Computed values

1. Zn4SSe2Te (R3m): AK13 hole mass (harmonic mean over directions) 0.401 m_e